Calculated properties

Q: What does SCAN+rVV10 give for magnesium titanium trioxide (No. 155) (R32 atomic arrangement with 12% mixed pairs) (remark: doubtful: it includes the strain energy of another functional's geometry)?
A: The total energy minus that of the R-3 configuration in which 25% of pairs are unlike is 193.2 meV atom⁻¹.

Task: estimate the HSE result for NiTiO3 (R-3) (R-3 order with 62% unlike pairs) (remark: not the ground state; doubtful: it includes the strain energy of another functional's geometry).
Answer: total energy minus that of the R-3 configuration in which 25% of pairs are unlike 78.35 meV atom⁻¹

Task: estimate the SevenNet-l3i5 (machine-learned potential) result for CdSnO3 (R32) (R3 order with 75% unlike pairs).
Answer: total energy minus that of the R-3 configuration in which 25% of pairs are unlike 45.51 meV atom⁻¹

Q: What does rigid-ion Morse (force field) give for NiGeO3 (No. 155) (R32 atomic arrangement with 75% mixed pairs)?
A: The total energy minus that of the R-3 configuration in which 25% of pairs are unlike is 28.58 meV atom⁻¹.